First-principles data

r2SCAN on r2SCAN+rVV10 geometries run on clean Si-Co-Si trilayer-terminated CoSi₂(111), N atom (bonded to 2 C and Al) of intact adsorbed Al(NMe2)3, θ = 0.91 nm⁻² (remark: the hole is probably overscreened in this small cell) finished: Bader charge of N (with the core hole, counting its charge) = -1.28 e, adsorbate's gain of Bader electrons with the core hole (which overstates the charge transfer) = 0.47
r2SCAN on r2SCAN+rVV10 geometries run on Si0.5Ge0.5(100), with OH on each dimer's Si and H on its Ge, on alternate sides of the row, N atom (in C8H25N4Zr; bonded to H, 2 C and Zr) of reacted Zr(NMe2)4 (turned into C8H25N4Zr (with H from the slab, on O)), coverage 0.82 per nm² (remark: one random arrangement of the alloy; other products may be lower) finished: Bader charge of N (ground state) = -1.21 e, Bader charge of N (with the core hole, counting its charge) = -1.22 e, adsorbate's gain of Bader electrons with the core hole (which overstates the charge transfer) = 0.09
r2SCAN on r2SCAN+rVV10 geometries run on bare monoclinic ZrO2(-111), N atom (bonded to 2 C and Si) of intact adsorbed SiH2(NEt2)2, coverage 0.75 per nm² finished: Bader charge of N (ground state) = -1.54 e, Bader charge of N (with the core hole, counting its charge) = -1.32 e, adsorbate's gain of Bader electrons with the core hole (which overstates the charge transfer) = 0.16
r2SCAN on r2SCAN+rVV10 geometries run on aminated m-HfO₂(001) surface with bridging NH₂ and bridging OH coverages of 3.8 and 3.8 nm⁻², respectively, surface N atom (bonded to 2 H, and to C of the adsorbate; donating an H bond to O; 1.7 Å above the adsorbate-free surface's top heavy atom) beside reacted CoCp(CO)2 (turned into C7H7CoNO2 (with NH2 from the slab, on Hf)), θ = 0.95 nm⁻² (remark: the surface is metastable, as it has a lower form; other products may be lower; less sure, as electrons probably drifted into a level that the hole pulls down) finished: Bader charge of N (with the core hole, counting its charge) = -1.33 e
r2SCAN on r2SCAN+rVV10 geometries run on bare AlN(101̄0) surface, N atom (in C2H6N; bonded to 2 C, and to Al of the surface) of the adsorbed product of the step Ti(NMe2)4 → Ti(NMe2)3* + NMe2*, θ = 1.08 nm⁻² (remark: the product may have lower forms) finished: Bader charge of N (ground state) = -1.44 e, Bader charge of N (with the core hole, counting its charge) = -1.28 e, adsorbate's gain of Bader electrons with the core hole (which overstates the charge transfer) = 0.17
r²SCAN run on wurtzite GaN (P63mc), F on N's site next to Zn on Ga's site, charge +1, atom: N with 3 Ga at 1.91 to 1.93 Å and 1 Zn at 1.95 Å, 1.9 Å from the defect finished: Bader charge of N (ground state) = -1.59 e, change in the Bader charge of N (from the perfect crystal) = 0.02 e
r2SCAN on r2SCAN+rVV10 geometries run on TiN(111), with a full layer of NH in the places of the next N, surface N atom (bonded to H and 3 Ti, and to Al of the adsorbate; 0.2 Å above the adsorbate-free surface's top heavy atom) beside the adsorbed product of the step N-H* + AlMe3 → N-AlMe2* + CH4, coverage 1.08 per nm² (remark: an idealized termination; the product may have lower forms) finished: Bader charge of N (ground state) = -1.69 e, Bader charge of N (with the core hole, counting its charge) = -1.46 e
r2SCAN on r2SCAN+rVV10 geometries run on hydroxylated anatase TiO2(001), with 4.7 terminal OH per nm², N atom (in C7H18NSi, which has no bond to the surface; bonded to H, 2 C and Si; donating an H bond to O) of reacted trimethyl(pyrrolidino)silane (turned into C7H18NSi (with H from the slab, with no bond to the surface)), coverage 0.78 per nm² (remark: the real surface's full reconstruction is left out; other products may be lower) finished: Bader charge of N (ground state) = -1.41 e, Bader charge of N (with the core hole, counting its charge) = -1.31 e, adsorbate's gain of Bader electrons with the core hole (which overstates the charge transfer) = 0.11
r2SCAN on r2SCAN+rVV10 geometries run on adsorbate-free Ta (110) facet, N atom (in C4H12NSi; bonded to 2 C and Si, and to Ta of the surface) of reacted SiMe2(NMe2)2 (split into C4H12NSi (on Ta), C2H5N (on Ta) and H (on Ta)), θ = 0.81 nm⁻² (remark: other products may be lower) finished: Bader charge of N (ground state) = -1.50 e, Bader charge of N (with the core hole, counting its charge) = -1.32 e, adsorbate's gain of Bader electrons with the core hole (which overstates the charge transfer) = 0.61
r²SCAN run on beta-Ga2O3 (C2/m), N on O's site next to Zn on Ga's site, charge 0, on the O site with 3 Ga at 1.84 to 1.94 Å and the Ga site with 4 O at 1.84 to 1.87 Å, atom: N with 1 O at 1.57 Å, 2 Ga at 1.93 to 2.00 Å and 1 Zn at 2.00 Å, part of the defect finished: Bader charge of N (ground state) = -0.87 e
r²SCAN run on amorphous SiO₂ sandwiched between TiN(001) electrodes with 1.7 additional O atoms/nm², N atom (bonded to 6 Ti at 2.06 to 2.19 Å; 2.0 Å from the defect's centre; 4.2 Å into the electrode from the electrode's other outer plane) at interstitial H (3.2 Å into the electrode from the electrode's outer plane) in a stack (remark: one small model of the interface) finished: Bader charge of N (ground state) = -1.78 e
r²SCAN run on additional N atom in a-TaC, one supercell, highest-energy transition state of the easiest percolating path, with Ta atoms at 1.91, 1.98 and 2.00 Å (remark: a learned potential made the glass) finished: Bader charge of N = -1.45 e, rough partial volume of N = 17.5 Å³, largest displacement of a host atom (one of C) = 0.45 Å
r2SCAN on r2SCAN+rVV10 geometries run on clean NiSi(010) (Pnma setting, b the shortest axis), N atom (bonded to 2 C and Si, and to Si of the surface) of intact adsorbed SiH3(NEt2), θ = 0.89 nm⁻² (remark: the thin slab distorts; the surface is metastable, as it has a lower form) finished: Bader charge of N (ground state) = -1.61 e, Bader charge of N (with the core hole, counting its charge) = -1.38 e, adsorbate's gain of Bader electrons with the core hole (which overstates the charge transfer) = 0.54
r2SCAN on r2SCAN+rVV10 geometries run on bare MgO(100), N atom (bonded to 2 C and Si, and to Mg of the surface; one of 2 alike) of intact adsorbed SiMe2(NMe2)2, coverage 0.71 per nm² finished: Bader charge of N (ground state) = -1.51 e, Bader charge of N (with the core hole, counting its charge) = -1.32 e, adsorbate's gain of Bader electrons with the core hole (which overstates the charge transfer) = 0.10
r²SCAN run on α-aluminum(III) oxide (R3̄c), N_O-Zr_Al complex, charge 0, atom: N with 3 Al at 1.84 to 1.94 Å and 1 Zr at 1.91 Å, part of the defect finished: Bader charge of N (ground state) = -2.03 e
r2SCAN on r2SCAN+rVV10 geometries run on β-Si₃N₄ (101̄0) surface without adsorbates, surface N atom (bonded to 4 Si; 1.9 Å below the adsorbate-free surface's top heavy atom; one of 2 alike) beside reacted AlCl3 (split into AlCl (on N) and 2 × Cl (on Si)), θ = 0.76 nm⁻² (remark: other products may be lower) finished: Bader charge of N (ground state) = -2.29 e, Bader charge of N (with the core hole, counting its charge) = -1.75 e
r2SCAN (VASP) run on cubic boron monophosphide (F4̄3m), N replacing P at the coherent twin interface with (111) twin plane, rotation-type twin, total supercell charge 0 finished: Bader charge of N (on the site nearest the fault plane) = -2.0 e, shortest N-B distance (on the site nearest the fault plane) = 1.705 Å, displacement of N off its site (on the site nearest the fault plane) = 0.01 Å, Bader charge of N (far from the fault) = -2.0 e, shortest N-B distance (far from the fault) = 1.703 Å, displacement of N off its site (far from the fault) = 0.00 Å
r2SCAN on r2SCAN+rVV10 geometries run on clean Ge(100)-p(2×2) with buckled dimers, N atom (in C9H17N2Zr; bonded to 2 C and Zr, and to Ge of the surface) of the adsorbed product of the step ZrCp(NMe2)3 → Zr(C5H5)(NMe2)2* + NMe2*, θ = 0.78 nm⁻² (remark: the product may have lower forms) finished: Bader charge of N (ground state) = -1.32 e, Bader charge of N (with the core hole, counting its charge) = -1.23 e, adsorbate's gain of Bader electrons with the core hole (which overstates the charge transfer) = 0.34
r²SCAN run on TiN(111)–orthorhombic Hf₀.₅Zr₀.₅O₂–TiN(111) sandwich structure with its oxygen content raised by 5.6 atoms/nm², N atom (bonded to 6 Ti at 2.13 to 2.14 Å; 3.0 Å from the defect's centre; 3.5 Å into the electrode from the electrode's outer plane that the polarization points away from) at an N vacancy (1.1 Å into the electrode from the electrode's outer plane that the polarization points towards) in a stack (remark: one small model of the interface; the oxide has a head-to-head domain wall) finished: Bader charge of N (ground state) = -1.85 e
r2SCAN on r2SCAN+rVV10 geometries run on (101)-oriented α-cristobalite SiO₂ with a single-silanol surface concentration of 4.9 × 10¹⁴ cm⁻², N atom (in C6H16HfN2O; bonded to 2 C and Hf; N-C 1.45 Å, N-Hf 2.05 Å) of the adsorbed product of the step O-Hf(NEtMe)3* + O → O-HfO(NEtMe)2* + NEtMe (earlier: Hf(NEtMe)4 binds at O-H and loses NEtMe as HNEtMe), θ = 0.61 nm⁻² (remark: the product may have lower forms) finished: Bader charge of N (ground state) = -1.23 e, Bader charge of N (with the core hole, counting its charge) = -1.21 e, local spin moment of N (ground state) = 0.21 μB, local spin moment of N (with the core hole) = 0.01 μB, adsorbate's gain of Bader electrons with the core hole (which overstates the charge transfer) = 0.14
r2SCAN on r2SCAN+rVV10 geometries run on amorphous InGaZnO4 with 6.9 OH per nm², N atom (in C4H13N2OTi; bonded to 2 C and Ti) of the adsorbed product of the step O-Ti(NMe2)3* + H2O → O-Ti(NMe2)2(OH)* + HNMe2 (earlier: Ti(NMe2)4 binds at O-H and loses NMe2 as HNMe2), coverage 0.86 per nm² (remark: one small patch, and a learned potential made the glass; the surface is metastable, as it has a lower form; the product may have lower forms) finished: Bader charge of N (ground state) = -1.25 e, Bader charge of N (with the core hole, counting its charge) = -1.18 e, adsorbate's gain of Bader electrons with the core hole (which overstates the charge transfer) = 0.26
r2SCAN on r2SCAN+rVV10 geometries run on O(2×2)/Ru(0001) surface with hcp-site O at 1/4 ML coverage, N atom (bonded to O and Co) of intact adsorbed Co(CO)3(NO), θ = 0.99 nm⁻² finished: Bader charge of N (ground state) = 0.29 e, Bader charge of N (with the core hole, counting its charge) = -0.30 e, adsorbate's gain of Bader electrons with the core hole (which overstates the charge transfer) = 1.00
r²SCAN run on Mo(110)-electrode/monoclinic HfO₂(010)/Mo(110)-electrode structure, added N atom (bonded to 3 Mo at 2.08 to 2.26 Å and 2 Hf at 2.20 to 2.24 Å; 1.4 Å outside the electrode's outer plane) at N on O's site (1.4 Å outside the electrode's outer plane) in a stack (remark: one small model of the interface) finished: Bader charge of N (ground state) = -1.61 e
r2SCAN on r2SCAN+rVV10 geometries run on bare zinc-blende ZnS(110), N atom (bonded to 2 H and C, and to Zn of the surface; donating an H bond to S) of intact adsorbed aniline, θ = 0.82 nm⁻² finished: Bader charge of N (ground state) = -1.27 e, Bader charge of N (with the core hole, counting its charge) = -1.30 e, adsorbate's gain of Bader electrons with the core hole (which overstates the charge transfer) = 0.21